Within r2SCAN, an ordered alloy with titanium at a site fraction x = 1/16 on the ruthenium sublattice of Ru in P6_3/mmc (neutral Ru15Ti supercell, space group P-6m2, uniaxial tension along [0001], all other stress components relaxed) (remark: run without spin, though a magnetic state lies lower at the highest stress) is found to have a transverse strain perpendicular to the loading direction and to [2-1-10] at 15% tensile strain of -2.8 %.
Si2N2O in Cmc21 (sinoite structure, axes c < b < a, in tension along [010], other stresses relaxed) was studied in r2SCAN, where its transverse strain perpendicular to the loading direction and to [100] at 1% tensile strain equals -0.1 %, its transverse strain perpendicular to the loading direction and to [100] at 2.5% tensile strain equals -0.2 %, its transverse strain perpendicular to the loading direction and to [100] at 5% tensile strain equals -0.5 %, its transverse strain perpendicular to the loading direction and to [100] at 7.5% tensile strain equals -0.9 %, its transverse strain perpendicular to the loading direction and to [100] at 10% tensile strain equals -1.4 % and its transverse strain perpendicular to the loading direction and to [100] at 12.5% tensile strain equals -2.0 %.
Within r2SCAN, TiAl in P4/mmm (L10 phase, relaxed tension in the [101] direction) (remark: run without spin, though a magnetic state lies lower at the highest stress) is found to have a transverse strain perpendicular to the loading direction and to [010] at 13.8% tensile strain of 2.0 %, a transverse strain perpendicular to the loading direction and to [010] at 15% tensile strain of 2.2 % and a transverse strain perpendicular to the loading direction and to [010] at 17.5% tensile strain of 3.0 %.
Within r2SCAN, GaSb in F-43m (in tension along [100], other stresses relaxed) is found to have an ε_trans along [010] at ε_axial = +15% of -3.2 %, an ε_trans along [010] at ε_axial = +17.5% of -3.5 %, an ε_trans along [010] at ε_axial = +20% of -3.8 %, an ε_trans along [010] at ε_axial = +22.5% of -4.3 %, an ε_trans along [010] at ε_axial = +25% of -4.8 % and an ε_trans along [010] at ε_axial = +27.5% of -5.2 %.
Within r2SCAN, CdTe in F-43m (under uniaxial tension along [210], all other stress components relaxed) is found to have an ε_trans along [001] at ε_axial = +15% of -10.3 %, an ε_trans along [001] at ε_axial = +17.5% of -12.9 %, an ε_trans along [001] at ε_axial = +20% of -15.7 %, an ε_trans along [001] at ε_axial = +22.5% of -18.9 %, an ε_trans along [001] at ε_axial = +25% of -22.1 % and an ε_trans along [001] at ε_axial = +27.5% of -25.2 %.
Within r2SCAN, an ordered alloy with ruthenium at a site fraction x = 1/16 on the tungsten sublattice of W in Im-3m (uncharged W15Ru ordered cell, symmetry Pm-3m, pulled along [100] under uniaxial stress) is found to have a transverse strain perpendicular to the loading direction and to [010] at 1% tensile strain of -0.3 %, a transverse strain perpendicular to the loading direction and to [010] at 2.5% tensile strain of -0.7 %, a transverse strain perpendicular to the loading direction and to [010] at 5% tensile strain of -1.4 %, a transverse strain perpendicular to the loading direction and to [010] at 7.5% tensile strain of -2.1 %, a transverse strain perpendicular to the loading direction and to [010] at 10% tensile strain of -2.9 % and a transverse strain perpendicular to the loading direction and to [010] at 12.5% tensile strain of -3.7 %.
Within r2SCAN, KTaO3 in Pm-3m (cubic perovskite, [111] uniaxial-stress tensile loading, transverse and shear stresses relaxed) (remark: run without spin, though a magnetic state lies lower at the highest stress; past the first instability in r2SCAN) is found to have a transverse strain perpendicular to the loading direction and to [1-10] at 45% tensile strain of -6.4 %, a transverse strain perpendicular to the loading direction and to [1-10] at 47.5% tensile strain of -6.5 %, a transverse strain perpendicular to the loading direction and to [1-10] at 50% tensile strain of -6.7 %, a transverse strain perpendicular to the loading direction and to [1-10] at 52.5% tensile strain of -6.8 %, a transverse strain perpendicular to the loading direction and to [1-10] at 55% tensile strain of -6.9 % and a transverse strain perpendicular to the loading direction and to [1-10] at 57.5% tensile strain of -7.2 %.
An ordered alloy with zinc at a site fraction x = 1/16 on the molybdenum sublattice of Mo in Im-3m (uncharged Mo15Zn ordered cell, symmetry Pm-3m, pulled along [100] under uniaxial stress) was studied in r2SCAN, where its ε_trans along [010] at ε_axial = +15% equals -4.6 %.
An ordered alloy with bismuth at a site fraction x = 1/16 on the copper sublattice of Cu in Fm-3m (charge-neutral Cu15Bi supercell (Im-3m) under uniaxial tensile stress along [110]) was studied in r2SCAN, where its ε_trans along [001] at ε_axial = +8.1% equals -8.0 %, its ε_trans along [001] at ε_axial = +8.8% equals -8.8 % and its ε_trans along [001] at ε_axial = +10% equals -10.9 %.
Within r2SCAN, SiO2 in P4_2/mnm (rutile-type structure, uniaxial tension along [100], other stresses relaxed) is found to have a transverse strain perpendicular to the loading direction and to [010] at 1% tensile strain of -0.2 %, a transverse strain perpendicular to the loading direction and to [010] at 2.5% tensile strain of -0.4 %, a transverse strain perpendicular to the loading direction and to [010] at 5% tensile strain of -0.9 %, a transverse strain perpendicular to the loading direction and to [010] at 7.5% tensile strain of -1.4 % and a transverse strain perpendicular to the loading direction and to [010] at 10% tensile strain of -1.9 %.